Computed values

Calculations on orthorhombic Sr<sub>2</sub>Pt<sub>2</sub>Cd (Immm) (sheared by +4.5% between the [100] and [010] axes) with DFT-PBE yield a density of states within about 0.2 eV of the Fermi energy of 0.443 states/eV per atom.